Computed values

compound & symmetry & method & volume [Å³ per atom] \\
\hline
FeBa$_2$F$_6$ & Cmce, No. 64 & r²SCAN+U & 18.0 \\